Computed values

When the reaction W-O + H2 → W-H + H-O of one molecule with one W-O bond in WO<sub>3</sub> in the amorphous state (at one 1.69 Å bond picked as typical, with the attacked W bonded to 5 O, and the leaving O to 1 W) is calculated with transition-state theory on r2SCAN+rVV10 (remark: not checked against measurements; a learned potential made the glass; its cells are open ones, with large voids; may be several orders of magnitude too high; the search is unsure in glasses with a metal; reducing the cations instead may be far more favourable; the attacked bond doesn't fully break; no tunnelling or back reaction), the base-10 logarithm of the unimolecular rate constant in s⁻¹ for reaction of the pre-reactive complex at 25 °C is -19.8 and the log10 per-bond rate (s⁻¹, equilibrated with 1 bar of gas, 25 °C) is -23.6.